Simulation summary

PET-OMAD-S (machine-learned potential) run on MgCd5Zn4Sn2 [I4/mmm] (remark: doubtful: the cell and its end members may not have kept one structure) finished: mixing energy relative to Mg3Zn2Sn and Cd3Zn2Sn in the P4/mmm structure = -4.110 meV atom⁻¹
DFT-r2SCAN run on Cd1 Mg5 Sn2 Zn4 [I4/mmm] (remark: doubtful: the cell and its end members may not have kept one structure) finished: mixing energy relative to Mg3Zn2Sn and Cd3Zn2Sn in the P4/mmm structure = 2.259 meV atom⁻¹